compound, space group, system, method, EA [eV]
tetragonal PtZr2Ge2(100) slab, P4/mbm, 6.5-Å-thick slab, r2SCAN, 3.49